[r²SCAN+rVV10] Sc₂Ni₆Si(110) surface in C2/m, t_film = 8.6 Å: work function Φ = 3.78 eV
[r²SCAN+rVV10] Co₂Cu₅(100) surface in Immm, t_film = 6.1 Å: work function Φ = 4.43 eV